Computed values

Calculations on a Zn atom (bonded to 4 O; 3.16 Å from the defect) at interstitial H (charge -1; as a hydroxyl; nearest metals Ga at 2.5 Å, Zn at 2.6 Å, Zn at 2.6 Å, In at 2.6 Å and Zn at 2.7 Å) in amorphous In-Ga-Zn oxide (In:Ga:Zn = 1:1:4) with HSE06 on r2SCAN geometries (remark: such values missed their lab check; a learned potential made the glass; it may ionize in a larger cell; metals trap two of the electrons, and in HSE06 such forms are almost never as stable as charge +1) yield a C_Q (e²qQ/h) of ⁶⁷Zn of 12.6 MHz.
Calculations on the gas-phase reaction SeH(NiPr2) → Se + HNiPr2 with transition-state theory on CCSD(T)//PBE0-D3(BJ) (remark: not checked against measurements; the products need a change of spin) yield a log10(k∞/s⁻¹) at 200 °C of -1.3, a log10(k∞/s⁻¹) at 300 °C of 1.2 and a log10(k∞/s⁻¹) at 400 °C of 3.0.
With r2SCAN+rVV10, we obtain for the band of the Hf-O stretch of O bonded to Hf and Si (mixed with the motion of the slab's own bonds; Si-O stretch of O bonded to Hf and Si; one mode per cell) at the reacting site after the step O-H* + HfCl4 → O-HfCl3* + HCl on fully passivated Si(100)-2×1 with one OH on each dimer atom along one side of the row and one H on each along the other (1.2 nm² surface cell) (remark: the product may have lower forms) an average bond length for the stretching mode of 1.921 Å and a k∥ (Cartesian, interatomic, along the bond) of 20.9 eV/Å².
With DFT-r2SCAN, we obtain for a copper interstitial defect (Cuᵢ) in α-quartz SiO₂ (total magnetic moment 0 μB for q = +1 and 1 μB for q = 0) (remark: one charge is never the lowest (negative U); one vibration describes it poorly; such barriers missed their lab check, and real ones can be far lower) a height of the crossing point above the initial-state minimum in the configuration coordinate diagram, hole capture at q = 0 of 1.59 eV.
With optB88-vdW//rev-vdW-DF2, we obtain for the reaction Si(CH3)3(N(C(CH3)(NCH(CH3)2))(CH(CH3)2))* → Si(CH3)2(N(C(CH3)(NCH(CH3)2))(CH(CH3)2))* + CH3* on Cu(111) (remark: the same calculation in rev-vdW-DF2 missed its lab check; the surface itself rearranges) a forward barrier Ea,fwd, referenced to the adsorbed reactant of 2.16 eV and an apparent activation barrier, referenced to the gas-phase reactant of 1.05 eV.
Calculations on the elementary step CH₃OH* + Br* → CH₃O* + HBr* on Mo(111) with harmonic transition-state theory on optB88-vdW//rev-vdW-DF2 (remark: the same calculation in rev-vdW-DF2 missed its lab check on barriers) yield a base-10 logarithm of the per-site forward rate constant in s⁻¹ at 200 °C and unit coverages of -0.5, a base-10 logarithm of the per-site forward rate constant in s⁻¹ at 300 °C and unit coverages of 2.0, a base-10 logarithm of the per-site forward rate constant in s⁻¹ at 400 °C and unit coverages of 3.8 and a lg(k_rev/s⁻¹) at 300 °C, site-normalised, unit coverages of 12.7.
Calculations on an O atom (bonded to 2 In and 1 Ga; 2.80 Å from the defect) at an O vacancy holding one H (charge -1; as H on metal; the missing O was bonded to 2 In and 1 Ga; nearest metals In at 1.8 Å, Ga at 2.1 Å, In at 2.4 Å, In at 3.5 Å and Ga at 3.5 Å) in amorphous InGaZnO4 (cooled at 270 K/ps) with HSE06 on r2SCAN geometries (remark: such values missed their lab check; a learned potential made the glass; it may ionize in a larger cell; metals trap two of the electrons, and in HSE06 such forms are almost never as stable as charge +1) yield a ¹⁷O C_Q of 6.16 MHz.
Calculations on CHNH adsorbed on Si-terminated TaSi2(10-12) with rev-vdW-DF2 (remark: this method missed its lab check) yield an energy of formation from CH₄(g), NH₃(g) and H₂(g) of 0.83 eV.
Calculations on atomic P on the Ru(0001) surface (1.7 P atoms/nm², most stable site) with rev-vdW-DF2 yield a Δz of P from the topmost clean-surface atoms (positive outward) of 1.66 Å, a nearest-neighbor P–Ru distance of 2.31 Å and a Bader charge on P of -0.09 e.
Calculations on the reaction O-H* + HfCl4 → O-HfCl3* + HCl (first ligand exchange) on hydroxylated MgO(111), 13.1 bridging OH/nm² (0.91 nm² supercell) with r2SCAN+rVV10 (remark: this method missed its lab check on barriers) yield a forward reaction barrier from the adsorbed state of 0.49 eV, a transition-state energy relative to the separated reactants of -2.03 eV and an Eb,rev referenced to the adsorbed products of 0.44 eV.
With ωB97X-D3(BJ), we obtain for gaseous Al(NCO)⁻ (doublet, anion of: (isocyanato)aluminium) (remark: more diffuse functions might bind the anion more) an internuclear separation R(Al–N) of 1.905 Å.
With RPBE//rev-vdW-DF2, we obtain for RuCl₂(CO)₃* + AlH₂* -> RuCl(CO)₃* + AlH₂Cl* on Al-terminated RuAl (100) (remark: this method puts whole depositions too far uphill) a ΔE_rxn (species adsorbed separately) of -0.69 eV.